Computed values

* TaAu$_{4}$Ag (P4/mmm): GAM formation enthalpy 0.05 eV per atom